Simulation summary

Calculations on antiperovskite Mn3HgN with HSE06 (remark: not the ground state) yield a lowest optical phonon frequency at Γ (imaginary shown as negative) of 114.5 cm^-1.